amorphous InGaZnO4 of low density (5.53 g/cm³), O atom (bonded to 1 Ga and 3 Zn; 2.89 Å from the defect) at an O vacancy holding two H (charge +2; as one H on metal and a hydroxyl; the missing O was bonded to 1 Ga and 2 Zn; nearest metals Ga at 2.1 Å, Zn at 2.2 Å, Zn at 2.5 Å, Zn at 3.3 Å and Ga at 3.9 Å) by LAK on r2SCAN geometries (remark: such values missed their lab check; a learned potential made the glass) → ¹⁷O quadrupolar coupling constant C_Q -1.20 MHz
an O vacancy with added 2 H near the interface of amorphous SiO2 on amorphous InGaZnO4 (model 2), 5.7 Å into the amorphous SiO2 from interface 1 by HISS (remark: one site in one model; a metastable level in HSE06; the passivant doesn't stay bonded at the defect; includes a wider rearrangement of the stack; its depth differs with its charge; the same calculation in HSE06 missed its lab check) → trap energy E<sub>T</sub> − E<sub>V</sub> for the +4/+2 transition, with respect to the a-InGaZnO<sub>4</sub> valence band 2.46 eV
tungsten [Im-3m, no. 229], H at an interstitial site, in the lowest-energy configuration along its migration path by RPBE (remark: the same calculation in PBEsol missed its lab check) → Ω<sub>rel</sub> 2.8 Å³
amorphous Si<sub>3</sub>N<sub>4</sub> film surface with NH<sub>2</sub> and NH site densities of 4.3 and 4.3 nm⁻², respectively, reaction N-H* + IMe → N* and (IMe·H)* (IMe = 1,3-dimethylimidazol-2-ylidene), simulation cell cross-section 1.16 nm² by HSE06-D3(BJ)//r2SCAN+rVV10 (remark: r2SCAN+rVV10 missed its lab check on barriers; its edge-sharing tetrahedra may be unusually reactive; one patch of a glass that a learned potential made; the slab has a lower form) → activation energy E<sub>a</sub> referenced to the adsorbed state 0.48 eV, saddle-point energy relative to the isolated reactants -0.54 eV
diamond (carbon), Rh at a substitutional site by r2SCAN with HSE06 band edges → ZPL (h⁺ capture at q = 0) 3.07 eV, Franck–Condon relaxation energy on hole trapping by the 0 charge state 0.32 eV, mean phonon energy ħω for hole capture at q = 0 93 meV, lower limit of the Huang-Rhys parameter for hole capture at q = 0 3.4, classical energy barrier for hole capture by multiphonon emission at charge 0 5.89 eV, free-to-bound emission linewidth at room temperature (hole capture in charge state 0) 0.42 eV
Sigma-3 (552)/(112)[1-10] asymmetric tilt grain boundary in face-centered cubic Ir by PBEsol (remark: not checked against measurements) → work of separation into two free surfaces 5.52 J/m2
amorphous Al<sub>2</sub>O<sub>3</sub> film surface with an areal OH density of 7.2/nm², methoxytrimethylsilane adsorbed, 1.11 nm² supercell, gas pressure 10 Pa by transition-state theory on r2SCAN+rVV10 (remark: not checked against measurements; one patch of a glass that a learned potential made; the slab has a lower form) → log10 of the fractional coverage of physisorbed or chemisorbed intact molecules in equilibrium with the gas at 250 °C, not counting reactions -4.5
Ta(HBr)(NH)Br4 adsorbed on N-terminated ε-TaN(10-11) by rev-vdW-DF2 (remark: some starts fell apart, so it may be short-lived) → net QTAIM charge on the adsorbate -1.08 e, ΔΦ upon adsorption (1 adsorbate per 1.12 nm²) -0.21 eV, largest harmonic frequency of the adsorbed species 3088 cm^-1